Calculated properties

According to r²SCAN+rVV10, face-centered cubic palladium has a density of states within about 0.4 eV of the Fermi energy of 1.724 states/eV per atom, a direction-averaged Drude plasma frequency of 7.415 eV and a product of resistivity and electron mean free path, averaged over directions of 4.391 10⁻¹⁶ Ω m². In the lab, Pd (Fm-3m) shows a plasma energy of 6.5 eV (crystalline, Drude fit).